First-principles data

Fe3Co4Al (P4/mmm) | r²SCAN | crystallographic density Dx 7.83 g/cc | energy relative to competing phases -3 meV/atom | cohesive energy per atom 4.86 eV per atom | electronic DOS g(EF) 0.18 per eV per atom
ZrCaAs₂ (R-3m) | r²SCAN | crystallographic density Dx 5.05 g/cc | energy relative to competing phases -97 meV/atom | cohesive energy per atom 4.79 eV per atom | electronic DOS g(EF) 0.12 per eV per atom
potassium zirconate (Pnma) | r²SCAN | crystallographic density Dx 3.38 g/cc | energy relative to competing phases 6 meV/atom | cohesive energy per atom 5.33 eV per atom; vs measured: density = 3.3 g/cm³ (single crystal, X-ray density, X-ray diffraction)
Y8ZnNi3F32 (C2/m) | r2SCAN+U | crystallographic density Dx 4.52 g/cc | energy relative to competing phases 49 meV/atom